DFT-r2SCAN gives RbSbF6 (R-3) a calculated minimum direct energy gap of 6.34 eV.